Calculated properties

[PET-OMAD-S (machine-learned potential)] chalcopyrite AgTlSe2, -2.25% biaxial strain in the (100) plane: energy relative to the unstrained cell = 3.626 meV/atom, mean in-plane stress, positive in tension = -0.874 GPa